r2SCAN+rVV10 run on bare W(110) slab, surface W atom (bonded to 10 W, and to Cl of the adsorbate; level with the adsorbate-free surface's top heavy atom; one of 6 alike) beside reacted SOCl2 (split into S (on W), O (on W) and 2 × Cl (on W)), coverage 0.88 per nm² (remark: other products may be lower) finished: shortest bond length W-W = 2.66 Å, longest bond length W-W = 3.19 Å, bond length W-Cl (to the adsorbate) = 2.58 Å